First-principles data

MoSTe (space group P-3m1), -3% biaxial strain in the (0001) plane; PET-OMAD-S+D3(BJ) (machine-learned potential); mean atomic volume 19 Å³ per atom